Simulation summary

compound & space group & system & theory & remark & result & expt. \\
\hline
CdZnSSe & Pmm2 & Ga incorporated on the Zn sublattice (Ga$_{\mathrm{Zn}}$) (site 2 of 3), 1 in 6 & r²SCAN & - & lattice parameter a 4.055 angstrom; b lattice parameter 4.115 angstrom; lattice constant c 17.48 angstrom; mean dopant–neighbour distance over the 4 closest atoms 2.438 angstrom; relative variation of the volume per atom 1.705 % & - \\
Sr2PdTeO6 & C2/m & - & HSE06 & - & lattice parameter a 10.79 angstrom; b lattice parameter 5.383 angstrom; lattice constant c 5.070 angstrom; lattice angle β of the conventional cell 110.7 degrees & - \\
MgZn2WO6 & R3 & In substituting for Zn (3-fold site), 1 in 8 & r²SCAN & - & lattice parameter a 5.197 angstrom; lattice constant c 13.84 angstrom; mean dopant–neighbour distance over the 3 closest atoms 2.083 angstrom; relative variation of the volume per atom 1.392 % & - \\
In5Al2Sb7 & Cm & - & r²SCAN & - & lattice parameter a 7.892 angstrom; b lattice parameter 4.555 angstrom; lattice constant c 26.19 angstrom & - \\
Mg$_{4}$La$_{2}$PtPd & Amm2 & Ba incorporated on the La sublattice (Ba$_{\mathrm{La}}$) (next to 10 Mg and 3 Pd), 1 in 6 & r²SCAN & - & lattice parameter a 8.371 angstrom; b lattice parameter 4.323 angstrom; lattice constant c 10.63 angstrom; mean dopant–neighbour distance over the 13 closest atoms 3.471 angstrom; relative variation of the volume per atom 1.865 % & - \\
Pd$_{5}$Cu$_{3}$ & Cmmm & Ag incorporated on the Cu sublattice (Ag$_{\mathrm{Cu}}$) (next to 2 Cu and 10 Pd), 1 in 12 & r²SCAN & - & lattice parameter a 7.468 angstrom; b lattice parameter 7.751 angstrom; lattice constant c 3.842 angstrom; mean dopant–neighbour distance over the 12 closest atoms 2.747 angstrom; relative variation of the volume per atom 1.263 % & - \\
YGaAl$_{2}$ & P4/mmm & - & r²SCAN & - & lattice parameter a 4.220 angstrom; lattice constant c 4.273 angstrom; mass per unit volume 4.639 g/cc; mean nearest-neighbor separation 2.984 angstrom; average bond length from Ga to its 12 closest atoms 2.997 angstrom & - \\
Cs$_{2}$GeSe$_{4}$ & P$\bar{1}$ & - & r²SCAN & - & lattice parameter a 7.744 angstrom; b lattice parameter 8.660 angstrom; lattice constant c 9.814 angstrom & - \\
Mg$_{2}$Zr$_{2}$Cd & I4/mmm & - & r²SCAN & - & lattice parameter a 3.169 angstrom; lattice constant c 21.78 angstrom; mass per unit volume 5.217 g/cc; mean nearest-neighbor separation 3.108 angstrom; average bond length from Cd to its 12 closest atoms 3.122 angstrom & - \\
HfZrPt$_{2}$Pd$_{4}$ & P4/mmm & - & r²SCAN & - & lattice parameter a 3.975 angstrom; lattice constant c 4.044 angstrom; mass per unit volume 14.11 g/cc; mean nearest-neighbor separation 2.805 angstrom; average bond length from Hf to its 12 closest atoms 2.823 angstrom; average bond length from Zr to its 12 closest atoms 2.831 angstrom & - \\
SnSb2Te4 & R-3m & - & r²SCAN+rVV10 & - & lattice parameter a 4.334 angstrom; lattice constant c 42.02 angstrom & a = 4.296, c = 41.546 Å (trigonal, XRD) \\
Fe$_{4}$CoNi$_{11}$ & P4/mmm & Pd incorporated on the Ni sublattice (Pd$_{\mathrm{Ni}}$) (site 1 of 4), 9.09% Pd & PBEsol & - & lattice parameter a 3.510 angstrom; lattice constant c 14.16 angstrom; mean dopant–neighbour distance over the 12 closest atoms 2.536 angstrom; relative variation of the volume per atom 2.875 % & - \\
MnNiSe$_{2}$ & P$\bar{3}$m1 & - & r²SCAN & doubtful: the cell may not be fully relaxed & lattice parameter a 3.727 angstrom; lattice constant c 5.924 angstrom & - \\
ZrVF$_{6}$ & I4/mmm & - & r²SCAN & - & lattice parameter a 5.759 angstrom; lattice constant c 8.142 angstrom & - \\
Ti2Ta & P21/m & Hf substituting for Ti (site 1 of 8), 1 in 32 & r²SCAN & doubtful: the cells may differ in a second way, such as a distortion that only some of them made, so their differences needn't come from the stated change & lattice parameter a 8.469 angstrom; b lattice parameter 4.538 angstrom; lattice constant c 11.55 angstrom; mean dopant–neighbour distance over the 14 closest atoms 3.064 angstrom; relative variation of the volume per atom 0.437 % & - \\
Nb$_{2}$Co & I4/mcm & - & r²SCAN & - & lattice parameter a 6.078 angstrom; lattice constant c 5.000 angstrom; mass per unit volume 8.800 g/cc; mean nearest-neighbor separation 2.569 angstrom; minimum interatomic distance 2.500 angstrom & - \\
Li$_{10}$C$_{19}$PO$_{20}$ & Cm & - & HSE06 & - & lattice parameter a 13.36 angstrom; b lattice parameter 9.514 angstrom; lattice constant c 9.218 angstrom & - \\
In4AlP4As & I-4m2 & - & r²SCAN & - & lattice parameter a 4.137 angstrom; lattice constant c 29.34 angstrom & - \\
RbZnInAs$_{2}$ & C2/m & Cd incorporated on the Zn sublattice (Cd$_{\mathrm{Zn}}$), 1 in 6 & r²SCAN & - & lattice parameter a 13.85 angstrom; b lattice parameter 4.326 angstrom; lattice constant c 10.02 angstrom; mean dopant–neighbour distance over the 4 closest atoms 2.707 angstrom; relative variation of the volume per atom 1.392 % & - \\
Zr$_{3}$Fe$_{2}$Rh & - & (110) slab, about 9 Å thick ({110} on the underlying cubic axes) & PBEsol & - & lattice parameter a 4.488 angstrom; b lattice parameter 9.534 angstrom; mean nearest-neighbor separation 2.604 angstrom; separation of the outermost nuclei along the surface normal 6.853 angstrom & - \\
KBiSeTe & R3m & Sb incorporated on the Se sublattice (Sb$_{\mathrm{Se}}$), 1 in 7 & r²SCAN & - & lattice parameter a 4.433 angstrom; lattice constant c 24.15 angstrom; mean dopant–neighbour distance over the 6 closest atoms 3.260 angstrom; relative variation of the volume per atom 1.375 % & - \\
CoVO$_{4}$ & C2/m & Ti incorporated on the vanadium sublattice (Ti$_{\mathrm{V}}$), 1 in 6 & r²SCAN & - & lattice parameter a 11.65 angstrom; b lattice parameter 3.676 angstrom; lattice constant c 6.248 angstrom; mean dopant–neighbour distance over the 2 closest atoms 1.769 angstrom; relative variation of the volume per atom 0.704 % & - \\
Mg2C & Fm-3m & Se substituting for C, 1 in 16 & r²SCAN & - & lattice parameter a 5.483 angstrom; mean dopant–neighbour distance over the 8 closest atoms 2.629 angstrom; relative variation of the volume per atom 3.392 % & - \\
Ga$_{7}$P$_{3}$As$_{3}$Sb & Imm2 & S incorporated on the As sublattice (S$_{\mathrm{As}}$) (site 2 of 3), 1 in 6 & r²SCAN & - & lattice parameter a 4.017 angstrom; b lattice parameter 3.997 angstrom; lattice constant c 39.19 angstrom; mean dopant–neighbour distance over the 4 closest atoms 2.459 angstrom; relative variation of the volume per atom 0.176 % & - \\